Within N12, Sc4CuRuAg4 [Cmmm] (remark: doubtful: the cell and its end members may not have kept one structure) is found to have a formation energy referenced to the I4/mmm phases of Sc2RuAg2 and Sc2CuAg2 of 3.442 meV per atom.